Formula	Space group	Functional	Remark	Mean Fermi speed [10⁵ m/s]
tetragonal Y2IrIn	P4/mmm, #123	BEEF-vdW	doubtful	3.491